{"compound": "Sn2RhLa", "space_group": "#63", "method": "r²SCAN", "5s orbital population per Sn atom (occupied states)": 1.3, "E_F-referenced center of mass of the occupied Sn 5s partial DOS [eV]": -7.76, "5p orbital population per Sn atom (occupied states)": 2.7, "E_F-referenced center of mass of the occupied Sn 5p partial DOS [eV]": -2.79}
{"compound": "Ir3Pt", "space_group": "R-3m", "method": "r²SCAN", "remark": "metallic, and in good metals electrons carry most of the heat", "B/G": 1.97, "speed of longitudinal sound waves [km s⁻¹]": 5.13, "transverse sound velocity [km s⁻¹]": 2.82, "average elastic wave velocity v_m [km s⁻¹]": 3.15, "Debye temperature [K]": 384, "minimum lattice contribution to the thermal conductivity [W/m·K]": 1.0}